Calculated properties

Within HSE06 hybrid DFT, a Ru6SbTi5(001) slab (Immm, no. 71) (13.0 Å film) is found to have a calculated band-gap energy of 0.00 eV.